DFT results

r2SCAN ΔSCF on r2SCAN+rVV10 geometries run on bare alpha-Al2O3 (0001), surface Al atom (bonded to 3 O, and to Cl of the adsorbate; 0.6 Å above the adsorbate-free surface's top heavy atom; one of 2 alike) beside reacted SiH2Cl2 (split into SiH2 (on O) and 2 × Cl (on Al)), adsorbate coverage of 0.73 per nm² (remark: its lab check passed, but had no case like this; its calibration, in a metal, may not carry over; other products may be lower) finished: binding energy Eb of the aluminum 2p3/2 level with respect to the vacuum level of the surface without adsorbates (calibrated to one measured line) = 78.47 eV